[r2SCAN+U] orthorhombic sodium tetrahydroxocuprate(II) (Na2Cu(OH)4) in Pna21, no. 33: μ0M = 0.12 T
[r2SCAN] Cu6MgO8 in Fm-3m: μ0M = 0.13 T, spin polarisation P(EF) = 64 %
[r2SCAN] tetragonal intermetallic La5Ni2Au in I4/mcm, no. 140: μ0M = 0.071 T, spin polarisation P(EF) = -4 %
[r2SCAN] monoclinic silver chromium sulfide (AgCr2S4) in P2/m, no. 10: μ0M = 0.46 T, spin polarisation P(EF) = 80 %